Task: estimate the transition-state theory on r2SCAN+rVV10 result for the reaction N-H* + Ru(tmm)(CO)3 → N-Ru(CO)3(tmm·H)* (Ru(tmm)(CO)3 = tricarbonyl(trimethylenemethane)ruthenium) at a full inhibitor layer of benzotriazole (bound by benzotriazole + NH2* → C6H4N3* + NH3; 3.4 per nm²), less one molecule per cell, on amorphous Si₃N₄ surface with 4.3 NH₂ nm⁻² and 4.3 NH nm⁻² (A = 1.16 nm², P = 10 Pa) (remark: not checked against measurements; from a constrained structure, not a true saddle; its edge-sharing tetrahedra may be unusually reactive; one patch of a glass that a learned potential made; the product can fall back, so it assumes a further step that takes 1 s; the slab has a lower form; the true top may be higher; with estimated vibrations).
Answer: lg(r_net / s⁻¹) per site, competing pathways excluded, T = 150 °C -19.5, lg(r_net / s⁻¹) per site, competing pathways excluded, T = 250 °C -18.3 and lg(r_net / s⁻¹) per site, competing pathways excluded, T = 350 °C -17.6